Computed values

According to r2SCAN+U, cubic LaCuO3 in Pm-3m, #221 has a largest atomic moment of 0.77 μB, a magnetisation of 0.00 T and a lead of parallel spins over the best other order of -137 meV per magnetic atom. According to r²SCAN, Ti7CrAl24 in P4/mmm (remark: the magnetic order is undecided) has a largest atomic moment of 2.58 μB, a magnetisation of 0.04 T and a size of the spin polarisation at Fermi level of 0.00 %.